Computed values

## rhombohedral Mg2Pd4SnBi (R-3m, #166)
DFT-r2SCAN results
energy of formation: -0.56 eV/atom

## triclinic C14H28MnN6O4S2 (P-1, #2)
r2SCAN+rVV10 results
gap slope with pressure: -114 meV/GPa
calculated gap slope with log volume: 1.58 eV
calculated least direct gap slope with log volume: 2.31 eV
log moment slope with log volume: -0.01
hydrostatic bulk modulus: 13.9 GPa

## trigonal SrMgCu2Zn2 (P-3m1, #164)
DFT-r2SCAN results
unscreened plasma energy of free electrons: 6.03 eV
least unscreened plasma energy over polarisations: 3.43 eV
lowest plasmon: 10.73 eV
plasmonic quality −ε1/ε2 at 633 nm: 0.79
sunlight absorbed by an opaque piece: 29 %
daylight through a 10 nm film: 33 %

## LiAc2PtO6 (P21/c)
DFT-HSE06 results
calculated band gap: 0.63 eV

## Sr2PtGa4Sn2 (I4/mmm)
DFT-r2SCAN results
mean Bader charge (Sr): 1.31 e
mean Bader charge (Pt): -1.12 e
mean Bader charge (Ga): -0.20 e
mean Bader charge (Sn): -0.35 e

## tetragonal Zr2AlSb3 (P-4m2, #115)
DFT-r2SCAN results
elastic constant (C11): 175 GPa
elastic constant (C12): 61.1 GPa
elastic constant (C13): 54.3 GPa
elastic constant (C33): 184 GPa
elastic constant (C44): 57.9 GPa
elastic constant (C66): 102 GPa

## triclinic C15H15N5O4 (P-1, #2)
r2SCAN+rVV10 results
volume: 9.0 Å³/atom

## orthorhombic Ba4Y2Cu5PdO14 (Fmmm, #69)
r2SCAN+U results
plasma frequency: 1.16 eV
rms Fermi velocity: 2.08 ×10⁵ m/s
resistivity times mean free path: 95.1 ×10⁻¹⁶ Ω m²
lowest plasma frequency: 0.22 eV
highest plasma frequency: 1.79 eV
resistivity times mean free path along best axis: 48.3 ×10⁻¹⁶ Ω m²

## monoclinic NH4(H3PO4)(H2PO4) (P21/c, #14)
r2SCAN with spin–orbit coupling results
valence spin splitting: 0.00 meV
valence spin splitting coefficient α: 0.00 eV Å
conduction spin splitting: 0.00 meV
conduction spin splitting coefficient α: 0.00 eV Å

## rhombohedral BaMg2Zn2Ge2 (R-3m, #166)
DFT-r2SCAN results
field gradient Vzz (Ba): -2.62 ×10²¹ V/m²
field gradient's asymmetry (Ba): 0.00
quadrupole coupling size (Ba): 15.0 MHz
highest NQR line (Ba): 7.48 MHz
field gradient Vzz (Mg): 0.11 ×10²¹ V/m²
field gradient's asymmetry (Mg): 0.00

## orthorhombic Sc2HfSe4 (Cmmm, #65)
DFT-r2SCAN results
states at the Fermi level: 0.47 per eV per atom

## Nb6VRu (I4/mmm)
DFT-r2SCAN results
volume: 16.8 Å³/atom

## orthorhombic NiRh2S4 (Imma, #74)
DFT-r2SCAN results
interband ε2 (3 eV): 14
interband ε2 (5 eV): 5.6

## monoclinic Cu2Ni3Se8 (C2/m, #12)
DFT-r2SCAN results
net moment: 0.00 μB/atom

## Ba4NTe2 (I4/mmm)
r2SCAN+rVV10 results
width of hyperbolic range: 0.06 eV
mean interband ε2 from 800 to 2500 nm: 3.9

## rhombohedral Sc4Cu2AgAl (R-3m, #166)
DFT-r2SCAN results
plasma frequency: 3.95 eV
rms Fermi velocity: 4.05 ×10⁵ m/s
resistivity times mean free path: 13.3 ×10⁻¹⁶ Ω m²
lowest plasma frequency: 3.38 eV
highest plasma frequency: 4.20 eV
resistivity times mean free path along best axis: 11.8 ×10⁻¹⁶ Ω m²

## CsNb4Br11 (Pmma)
r2SCAN+rVV10 results
electrons per atom (filled shells, Cs 5p): 6.0
band centre from the valence band top (filled shells, Cs 5p): -8.88 eV
electrons per atom (filled shells, Nb 4d): 4.0
band centre from the valence band top (filled shells, Nb 4d): -2.81 eV
electrons per atom (filled shells, Br 4p): 5.3
band centre from the valence band top (filled shells, Br 4p): -4.21 eV

## hexagonal SrRh6GeSb3 (P-6m2, #187)
DFT-r2SCAN results
mean Bader charge (Sr): 1.35 e
mean Bader charge (Rh): -0.42 e
mean Bader charge (Ge): 0.43 e
mean Bader charge (Sb): 0.24 e

## tetragonal AgHg2BSe4 (I-4, #82)
r2SCAN+rVV10 results
hole mass (in the ab plane): 0.67 m_e
hole mass (along c): 0.54 m_e

## Sr2Ga7Ge (P-4m2)
DFT-r2SCAN results
electrons per atom (filled shells, Ga 4s): 1.1
band centre from the Fermi level (filled shells, Ga 4s): -6.71 eV
electrons per atom (filled shells, Ga 4p): 2.3
band centre from the Fermi level (filled shells, Ga 4p): -3.56 eV
electrons per atom (filled shells, Ge 4s): 1.4
band centre from the Fermi level (filled shells, Ge 4s): -8.31 eV

## trigonal Cs2NaRuCl6 (P-3m1, #164)
DFT-HSE06 results
calculated band gap: 2.12 eV

## orthorhombic ScPdGa2 (Pnma, #62)
DFT-r2SCAN results
colour CIELAB (L*): 80
colour CIELAB (a*): -2
colour CIELAB (b*): 3
colour CIELAB (C*): 3

## orthorhombic Cu4ZnFeGe2S8 (Amm2, #38)
DFT-r2SCAN results
bulk over shear modulus: 2.31
longitudinal sound speed: 5.47 km/s
transverse sound speed: 2.87 km/s
mean sound speed: 3.21 km/s
Debye temperature: 361 K
minimum lattice thermal conductivity: 0.89 W/(m K)

## monoclinic Y3Ni2Ge4 (C2/m, #12)
DFT-r2SCAN results
energy of formation: -0.84 eV/atom